First-principles data

cubic CrMnCsF₆ (space group F4̄3m, No. 216)
functional: PBE
volume per atom: 15.9 Å^3/atom

rhombohedral Al₆Mg₂Ce₂C₇ (space group R3̄m, No. 166)
functional: r2SCAN
volume per atom: 12.7 Å^3/atom

monoclinic ReBaO₃ (space group C2/m, No. 12), spin polarization neglected
functional: r2SCAN
ρ: 7.19 g/cm^3
atomization energy per atom: 5.93 eV per atom

orthorhombic MoTi₂Si₆ (space group C222, No. 21)
functional: r2SCAN
heat of formation: -0.51 eV per atom

hexagonal CoFeP (space group P6̄2m, No. 189)
functional: PBE
ρ: 7.41 g/cm^3
formation energy with respect to competing phases: 14 meV per atom
atomization energy per atom: 5.01 eV per atom
DOS at the Fermi level: 0.27 per eV per atom

orthorhombic PtRb₂S₂ (space group Immm, No. 71)
functional: HSE06
theoretical VBM–CBM gap: 2.39 eV

orthorhombic AlBiSe₃ (space group Ama2, No. 40)
functional: r2SCAN+rVV10
remark: the crystal is unstable
reaction energy for release of solid selenium: -0.45 eV per Se atom

tetragonal Pt₂ScSi₂ (space group P4/nmm, No. 129)
functional: r2SCAN
ρ: 10.11 g/cm^3
formation energy with respect to competing phases: 30 meV per atom
atomization energy per atom: 5.97 eV per atom
DOS at the Fermi level: 0.51 per eV per atom

tetragonal SrBa₃O₄ (space group I4/mmm, No. 139)
functional: r2SCAN
volume per atom: 20.3 Å^3/atom

PbHfF6 (space group Fm-3m)
functional: HSE06
theoretical Eg (direct): 7.08 eV

triclinic Mn₂F₅ (space group P1̄, No. 2)
functional: r2SCAN+U+rVV10
largest local moment: 4.10 μB
magnetization: 0.00 T
energy of the lowest non-ferromagnetic order relative to the ferromagnetic state: -6 meV per magnetic atom

tetragonal PdLaGe₃ (space group I4mm, No. 107)
functional: r2SCAN
net spin moment: 0.00 μB/atom

orthorhombic HgAg₂Br₄ (space group Cmmm, No. 65)
functional: HSE06
theoretical Eg (direct): 1.78 eV

monoclinic Ba₃GeSi₂O₉ (space group Cm, No. 8)
functional: r2SCAN
ρ: 4.37 g/cm^3
formation energy with respect to competing phases: 32 meV per atom
atomization energy per atom: 5.95 eV per atom

tetragonal IrK₄O₄ (space group I4/m, No. 87)
functional: r2SCAN
heat of formation: -1.40 eV per atom

tetragonal CuTiSiP (space group P4/nmm, No. 129)
functional: r2SCAN
shear modulus μ: 91 GPa
Young's modulus: 226 GPa